Compound & Symmetry & System & Theory & Remark & Result \\
\hline
WSi$_{2}$ & I4/mmm, no. 139 & suspended (001)-oriented film, 0.39 nm in thickness,, 3 atomic layers, both faces Si-terminated and cut 1.29 Å above the next W layer, 300 K, current along [110] & RPBE on rescaled r2SCAN geometries & not checked against measurements; a lower magnetic state may have been missed & ballistic conductance per unit width for a Fermi level shift of -0.2 eV 7.11 G₀/nm; ballistic conductance per unit width for a Fermi level shift of -0.1 eV 7.53 G₀/nm; ballistic conductance per unit width for a Fermi level shift of +0.1 eV 7.06 G₀/nm; ballistic conductance per unit width for a Fermi level shift of +0.2 eV 7.17 G₀/nm \\
perovskite (BaZrO$_{3}$)_8 containing 6 substitutional Ca at Ba positions & - & one quasi-random cell, stress-free, space group P42mc, pseudocubic axes a ≤ b ≤ c & r2SCAN+rVV10 & not checked against measurements; the perovskite cell's tilts and polarity may come from its cation order; the cell is polar, so this may be a frozen ferroelectric's response; includes local shifts around the defects & ionic polarisation using formal charges 15.8 μC cm⁻² \\
dissociation of adsorbed SiH$_{4}$ into adsorbed SiH$_{3}$ and H on Br-precovered Mo(110) (3.6 Br atoms per nm²) & - & 1.12 nm² cell & optB88-vdW//rev-vdW-DF2 & the same calculation in rev-vdW-DF2 missed its lab check on clean surfaces' barriers; an adsorbed state may be short-lived; it may split as it lands & forward activation barrier from the adsorbed reactant 0.05 eV \\
bixbyite In2O3 & Ia-3 & Fe on In's site, in its lowest form at each charge & hybrid DFT (HSE06) & the supercell may bias an open shell's anisotropy; not checked against measurements & lowest of the three principal elastic dipole components, charge +2, Fermi level pinned to the VBM (positive = lattice dilation) -11.4 eV; elastic dipole tensor, middle principal component, q = +2, E$_{F}$ at VBM, positive if the defect expands the lattice -11.4 eV; maximum principal elastic dipole, charge +2, E$_{F}$ − E$_{VBM}$ = 0 (positive for expansion) -5.1 eV \\
rutile-structured TiO$_{2}$ with 2 lanthanum substituted for titanium and 1 missing oxygen atom per 8 formula units & - & lowest arrangement found, stress-free, space group P1, the ideal rutile cell's axes a ≤ b & r2SCAN+rVV10 & not checked against measurements; the rutile cell is probably only metastable; the rutile cell is partly reconstructed & unit cell parameter a 5.003 Å; cell parameter along the b axis 5.064 Å; lattice parameter c 3.116 Å; cell volume divided by the number of formula units 38.43 Å³; largest departure of a unit-cell angle from 90° 11.9 deg \\
an extra Rh atom in amorphous Mo2C & - & relaxed from the largest voids, mean over sites & DFT (r2SCAN) & this method missed its lab check; a learned potential made the glass; some hops end in hardly any well; single hops understate the barrier to diffusion & minimum single-hop barrier 2.13 eV; solution energy at the saddle point of the lowest-barrier hop, relative to bulk Rh 2.85 eV \\
B-Ta$_{2}$O$_{5}$ & - & B$_{i}$ defect & DD-RSH-CAM & a lower state may be missing; a less sure level; this method missed its lab check on levels & ZPL energy for hole capture by the +2 charge state 4.72 eV; Franck–Condon shift for hole capture at charge +2 0.93 eV; mean phonon energy of the q → q + 1 hole-capture transition with q = +2 93 meV; lower bound on the Huang–Rhys factor S for hole capture in charge state +2 9.9; classical barrier height E$_{b}$ for nonradiative h⁺ capture at q = +2 3.88 eV; PL peak position for radiative hole capture by the +2 charge state 3.79 eV \\
clean Ge(001)-2×1, strained by +1.5% in its plane & - & reaction AsH3(g) → AsH2* + H* (dissociative adsorption) at the two atoms of one dimer (bare Ge and bare Ge), 2.64 nm² cell & rev-vdW-DF2//r2SCAN+rVV10 & r2SCAN+rVV10 missed its lab check on barriers & E$_{a}$ from the adsorbed state 0.70 eV; saddle-point energy relative to the separated reactants 0.08 eV; ΔE‡_rev 1.48 eV \\
gaseous NI2⁺ & - & triplet, cation of: nitrogen diiodide & ωB97M-V//ωB97X-D3(BJ) & the singlet is spin-contaminated, so the true gap may differ much; a ground state's spin is unsure & singlet–triplet electronic energy gap (E$_{S}$ − E$_{T}$) 0.07 eV \\
gas-phase dissociation C4F10 → n-C4F9 + F & - & parent molecule: decafluorobutane & PBE0-D3(BJ)//ωB97X-D3(BJ) & not checked against measurements & BDE at 0 K 5.10 eV \\
amorphous InGaZnO_x (In/Ga/Zn molar ratio 3/1/2) & - & O atom (of a hydroxyl; neighbours Zn at 2.00 Å (which has 4 O), In at 2.21 Å (5 O), In at 2.27 Å (6 O); H at 0.971 Å; 0.97 Å from the defect) at interstitial H (charge +1; as a hydroxyl; nearest metals Zn at 2.2 Å, Ga at 2.5 Å, In at 2.6 Å, In at 2.9 Å and In at 2.9 Å) & LAK ΔSCF on r2SCAN geometries & a learned potential made the glass; without the cell's charged background, about 0.2 eV higher per unit of positive charge & O 1s chemical shift in binding energy, referenced to the average of all O sites in the defect-free film 1.82 eV \\
bare (100) face of TiN & - & MoO2Br2 adsorbed on a full inhibitor layer of acetic acid (bound by AcOH → C2H3O2* + ½ H2; 5.6 per nm²), 1.78 nm² cell & r2SCAN+rVV10 & not checked against measurements; the adsorbed precursor is ionized, so this holds only at about one per cell & adsorption energy of the intact molecule, negative when bound -0.87 eV \\
NbAl$_{3}$ & I4/mmm, no. 139 & H diffusing interstitially & r2SCAN+rVV10 on rescaled r2SCAN geometries & not checked against measurements & migration energy E$_{m}$ within the (001) plane excluding ZPE 0.53 eV; ZPE-corrected (001) in-plane migration barrier (ZPE from r2SCAN) 0.54 eV \\
free pair of neutral phosphorus and silver atoms & - & lowest electronic state found, head-on collision, by centre-of-mass energy & scalar-relativistic LDA & not checked against measurements & distance of closest approach at 1000 eV 0.544 Å; distance of closest approach at 3000 eV 0.3716 Å \\
amorphous InGaZnO_x (In/Ga/Zn molar ratio 4/2/3) & - & O atom (bonded to 2 In, 1 Ga and 1 Zn; 3.91 Å from the defect) at an O vacancy (charge 0; the missing O was bonded to 2 In and 1 Ga; nearest metals Ga at 1.6 Å, In at 1.8 Å, In at 1.9 Å, In at 3.1 Å and Ga at 3.3 Å) & DFT (r2SCAN) & not checked against measurements; a learned potential made the glass; with the core hole its sign may differ & initial-state chemical shift of the O 1s binding energy from its mean in the defect-free film 0.02 eV; initial-state O 1s core-level binding energy shift relative to the same atom in the defect-free structure 0.09 eV \\
methylated a-SiO$_{2}$ slab modeling SiOCH, bearing 2.8 Si-CH$_{3}$ groups and 1.4 OH groups per nm² & - & reaction Ru(tmm)(CO)3 → Ru(tmm)(CO)2* + CO (Ru(tmm)(CO)3 = tricarbonyl(trimethylenemethane)ruthenium) at a full inhibitor layer of HCOOH (bound by HCOOH + OH* → CHO2* + H2O; 1.4 per nm²), 1.45 nm² cell, gas at 10 Pa & transition-state theory on r2SCAN+rVV10 & not checked against measurements; one patch of a glass that a learned potential made; the slab may have a lower form; with estimated vibrations & Arrhenius desorption energy E$_{des}$ of the gaseous product, T = 250 °C 0.19 eV; log10 of the pre-exponential of the product desorption step in s⁻¹ at 250 °C 14.0; base-10 logarithm of the product desorption rate constant in s⁻¹ at 250 °C 12.2 \\